## monoclinic C$_8$H$_7$N$_3$ in #14
HSE06 hybrid DFT results
calculated minimum direct band gap: 4.41 eV
calculated fundamental gap including spin–orbit effects: 4.41 eV

## trigonal Pa(HPO$_3$)$_2$ in #164
HSE06 hybrid DFT results
calculated minimum direct band gap: 3.54 eV

## rhombohedral NaSr$_3$FeO$_6$ in #167
HSE06 hybrid DFT results
calculated minimum direct band gap: 2.69 eV

## γ-Cu$_2$V$_2$O$_7$
HSE06 hybrid DFT results
calculated minimum direct band gap: 3.50 eV

## orthorhombic CsAgFeF$_6$ in #62
HSE06 hybrid DFT results
calculated minimum direct band gap: 2.48 eV

## orthorhombic C$_8$H$_{20}$Cl$_3$NPd in #71
r2SCAN+rVV10 results
calculated minimum direct band gap: 1.97 eV

## K2RuW3O12 in R-3m
HSE06 hybrid DFT results
calculated minimum direct band gap: 1.68 eV

## monoclinic Th$_3$As$_2$N$_2$ in #12
HSE06 hybrid DFT results
calculated minimum direct band gap: 1.35 eV
calculated fundamental gap including spin–orbit effects: 0.95 eV
calculated direct band gap with SOC: 1.12 eV

## orthorhombic Cs$_3$Br$_2$Cl in #71
HSE06 hybrid DFT results
calculated minimum direct band gap: 5.63 eV
calculated fundamental gap including spin–orbit effects: 5.49 eV
calculated direct band gap with SOC: 5.49 eV

## UH2I2Cl2 in C2/m
HSE06 hybrid DFT results
calculated minimum direct band gap: 3.08 eV

## monoclinic Ba$_4$Mn$_3$CmO$_{12}$ in #12
HSE06 hybrid DFT results
calculated minimum direct band gap: 1.62 eV
calculated fundamental gap including spin–orbit effects: 1.62 eV

## CsNa(NH2)2 in P3221
HSE06 hybrid DFT results
calculated minimum direct band gap: 3.43 eV
calculated fundamental gap including spin–orbit effects: 3.32 eV